Simulation summary

GGA-PBEsol gives MgLaPdAg (R3m, No. 160) a volume per atom of 22.2 Å^3/atom.
optPBE-vdW predicts that hexagonal zirconium(II) oxide has a lowest optical-branch frequency at the BZ center (negative for an imaginary mode) of 180.1 cm-1.
PET-MAD-S 1.6 (machine-learned potential) gives RuPt2AgAl2 (P-4m2, No. 115) (remark: without LO-TO splitting) a highest-frequency Γ mode without LO–TO splitting of 326 cm-1.
GGA-PBEsol gives vanadium(IV) carbide (Cmcm, No. 63) (at the lattice parameters of VB) a ⟨dNN⟩ of 2.032 Å and an average distance from the C site to its 2 nearest neighbors of 2.074 Å.
rigid-ion Morse (force field) gives BaSr3Ti4O12 (P4/mmm) a volume per atom of 12.3 Å^3/atom.
r2SCAN+rVV10 predicts that SiGe (Fmmm, No. 69) has a calculated lowest direct bandgap of 0.350 eV.
r²SCAN gives SrCaAu2Ga2 (P-3m1, No. 164) a ΔEf of -0.74 eV atom⁻¹.
GGA-PBEsol predicts that Ti2PtRe (P4/mmm, No. 123) has a bulk resistivity × MFP, basal plane of 12.04 10⁻¹⁶ Ω m² and a ρλ along the c-axis of 8.403 10⁻¹⁶ Ω m².